{"compound": "Pt3TeSe5", "system": "Sb at the Te position in a sheet, 1 of 4 replaced", "method": "r²SCAN+SOC", "remark": "doubtful: it includes the strain energy of another functional's geometry", "substitution energy [eV]": 0.8}
{"compound": "cubic TiCoNiZn", "space_group": "F-43m", "system": "Ir at the Co position, 1 of 8 replaced", "method": "PET-OMat-S (machine-learned potential)", "substitution energy [eV]": -0.7}